Simulation summary

## TiSiN2O [Cc]
r2SCAN meta-GGA results
shortest distance from Ti to its first shell of neighbours: 1.819 Å
longest distance from Ti to its first shell of neighbours: 1.932 Å